First-principles data

ReNiSn in F4̄3m
functional: PET-OMat-S (machine-learned potential)
polycrystalline longitudinal elastic wave velocity v_l: 4.188 km s⁻¹
S-wave velocity of the polycrystalline material: 1.892 km s⁻¹
Debye temperature derived from elastic moduli: 245.8 K